Q: What does r²SCAN-D4//ωB97X-D3(BJ) give for the gas-phase dissociative electron attachment e⁻ + SbO2Br → SbOBr + O⁻ (remark: not checked against measurements)?
A: The thermochemical threshold energy at 0 K is 0.90 eV.

Q: What does RPBE//r²SCAN+rVV10 give for the etch reaction 1/2 La2O3(s) + 3 HCOOH(g) → La(HCOO)3(g) + 1.5 H2O(g) of La₂O₃(s) in P-3m1 (remark: only r2SCAN+rVV10 has a lab check's verdict)?
A: The overall reaction energy per atom removed is -0.63 eV.

Task: estimate the PBE0-D3(BJ)//ωB97X-D3(BJ) result for the gas-phase ion-pair formation e⁻ + APTES → CH3CH2OSi(OCH2CH3)CH2CH2CH2NH2⁺ (rearranged) + OEt⁻ + e⁻ (parent molecule: (3-aminopropyl)triethoxysilane) (remark: not checked against measurements).
Answer: thermochemical threshold energy at 0 K 7.10 eV

Task: estimate the rev-vdW-DF2 result for gallium incorporated substitutionally at one site in the highest atomic plane of the stepped ruthenium (101̄5) surface (remark: this method missed its lab check on pure metals).
Answer: substitution energy (Ga taken from gaseous GaH3 minus 3/2 H2, Ru returned to solid Ru) -3.42 eV and segregation energy (from the like site 3.9 Å deep, negative if this site is favored) -1.86 eV

Task: estimate the LAK + Boltzmann transport with a constant relaxation time result for CaAuBi in No. 216 (after r2SCAN structural relaxation) (remark: the same calculation in r2SCAN missed its lab check on Hall coefficients for a constant mean free path; without dispersion, so weakly bound layers or chains may lie too far apart).
Answer: ordinary weak-field Hall coefficient at 295 K (negative if electron-like) -71.8 ×10⁻¹⁰ m³/C

Task: estimate the r²SCAN+rVV10 result for an inhibitor layer of butanethiol (bound by BuSH + OH* → C4H9S* + H2O) on wurtzite CoO(0001) with 5.7 bridging OH per nm² (a model of cobalt's native oxide) (1.40 nm² cell, 0.7 molecules per nm²).
Answer: mean length of the S-Co bonds to the surface 2.32 Å, mean Bader charge of a molecule's largest adsorbed fragment -0.51 e and change in the cell's dipole moment from the uninhibited surface (positive if its positive end points outward) 0.06 e Å

Q: What does transition-state theory on optB88-vdW//r²SCAN+rVV10 give for the reaction O-[C5H13O2Si]* + MoO2Cl2 → O-MoOCl2(O[C5H13O2Si])* at a full inhibitor layer of trimethoxy(propyl)silane (bound by Si(nPr)(OMe)3 + H* → SiC5H13O2* + CH4O; 2.3 per nm²) on hydroxylated ZrO₂(1̄11) in the monoclinic phase, with 4.5 bridging OH/nm² (at a gas pressure of 10 Pa, in a 1.33 nm² simulation cell) (remark: not checked against measurements; from a constrained structure, not a true saddle; the true top may be higher; with estimated vibrations)?
A: The log10 of the rate constant of the reaction from the adsorbed state in s⁻¹ (400 °C) is 4.6.

Task: estimate the RPBE//rev-vdW-DF2 result for the reaction Al(N(CH3)2)(EtCp)* → Al(EtCp)* + N(CH3)2* on Al/Ir-terminated IrAl(110) (remark: the barrier may be far too high, as the path may not begin at the reactant's lowest pose).
Answer: activation barrier from the adsorbed reactant 0.86 eV

Q: What does r²SCAN-D4//ωB97X-D3(BJ) give for the gas-phase dissociation Ir(MeCp)(C4H6) → Ir(MeCp) + 1,3-C4H6 (ligand: butadiene) (remark: not checked against measurements)?
A: The bond dissociation energy at 0 K is 4.72 eV.

Q: What does r²SCAN+rVV10 on rev-vdW-DF2 geometries give for an ordered monolayer of the alcohol C10H5F17O (R-OH → RO* + H*, R = 1H,1H,2H,2H-perfluorodecyl, H* on a surface anion) on bare (111) surface of Cu₂O (packing density 1.61 molecules/nm², 1 per supercell) (remark: not checked against measurements; a non-stoichiometric surface may be more stable; protons moved, so the layer isn't quite the equation's product; includes a rearrangement of the surface; the reference surface relaxed to a lower form)?
A: The reaction energy per molecule (from the uncoated surface and the gas, negative if favourable) is -2.06 eV.

Task: estimate the transition-state theory on RPBE//r²SCAN+rVV10 result for the reaction Si2H6(g) + H* → SiH3* + SiH4(g) (exchange with a surface group; the molecule's Si atom gives one of its own H atoms to the leaving group, and takes the surface's) at a surface Si atom on Si₀.₅Ge₀.₅(001)-2×1 with H surface coverage, in-plane lattice constant fixed to that of Si (ε = −2.0%) (surface supercell of 2.36 nm²) (remark: not checked against measurements; one random arrangement of the alloy).
Answer: log10 of the rate of crossing the barrier in s⁻¹ (from the gas at 1 Torr, per free site, 400 °C) -12.3, log10 of the rate of crossing the barrier in s⁻¹ (from the gas at 1 Torr, per free site, 600 °C) -8.9, log10 of the rate of crossing the barrier in s⁻¹ (from the gas at 1 Torr, per free site, 800 °C) -6.7 and log10 of the rate of crossing the barrier in s⁻¹ (from the gas at 1 Torr, per free site, 1000 °C) -5.1

Task: estimate the ωB97M-V/C-PCM//B3LYP-D4 result for the B-O bond-breaking reaction of water with the borosilicate glass model B(OH)₂-OSi(OH)₃ in aqueous solution (aided by HF) (with 3 extra explicit water molecules and 1 M etchant, via an associative route) (remark: this method missed its lab check).
Answer: Gibbs energy of the reactant complex relative to the separated reactants (25 °C) 17.9 kJ/mol, Gibbs energy of the first transition state relative to the separated reactants (B-O forms, 25 °C) 58.7 kJ/mol, Gibbs energy of the intermediate relative to the separated reactants (adduct, 25 °C) 55.7 kJ/mol, Gibbs energy of the second transition state relative to the separated reactants (B-O breaks and 3 H transfers, 25 °C) 65.2 kJ/mol and Gibbs energy of the product complex relative to the separated reactants (25 °C) 29.9 kJ/mol

Task: estimate the transition-state theory on rev-vdW-DF2//r²SCAN+rVV10 result for the reaction MoO2Cl2 → MoO2Cl* + Cl* (dissociative adsorption) on bare wurtzite ZnO(10-10) (1.34 nm² cell) (remark: r2SCAN+rVV10 missed its lab check on barriers; a lower path may exist).
Answer: log10 of the rate constant of crossing the barrier in s⁻¹ (from the adsorbed state, 100 °C) 8.9, log10 of the rate constant of crossing the barrier in s⁻¹ (from the adsorbed state, 200 °C) 9.5, log10 of the rate constant of crossing the barrier in s⁻¹ (from the adsorbed state, 300 °C) 9.9 and log10 of the rate constant of crossing the barrier in s⁻¹ (from the adsorbed state, 400 °C) 10.2

Task: estimate the rev-vdW-DF2 result for the surface reaction *HF → *F + *H on the Mo(110) surface already carrying 7.1 fluorine atoms per nm² (A = 1.12 nm²) (remark: this method missed its lab check on clean surfaces' barriers; the layer rearranges into a higher form than its reference, and a lower one may exist).
Answer: reverse activation barrier from the separately adsorbed products 1.63 eV

Task: estimate the B3LYP-D4/C-PCM result for the second transition state in the aqueous cleavage of the Si-O bond of SiH-O at a corner of the cage Si4O6, whose other corners bear H (a cluster model of hydrogen silsesquioxane) by F⁻ (3 further explicit waters, etchant at 1 mol/L, associative path; at this point: Si-O breaks).
Answer: Si-O distance (bond to the leaving group) 2.232 Å and magnitude of the imaginary frequency 148 cm-1

Q: What does r²SCAN on r²SCAN+rVV10 geometries give for a C atom (in C10H24MoN3; bonded to 3 H and N; one of 2 alike) of the adsorbed product of the step O-H* + Mo(NtBu)2(NMe2)2 → O-Mo(NtBu)2(NMe2)* + HNMe2 on low-cristobalite SiO₂ (101) facet terminated by single silanols at 4.9/nm² (adsorption density 0.61 nm⁻²) (remark: the product may have lower forms)?
A: The Bader charge of C (ground state) is 0.35 e, the Bader charge of C (with the core hole, counting its charge) is -0.77 e, the adsorbate's gain of Bader electrons with the core hole (which overstates the charge transfer) is 0.09 and the range of the initial-state C 1s shifts over the like atoms (highest less lowest) is 0.10 eV.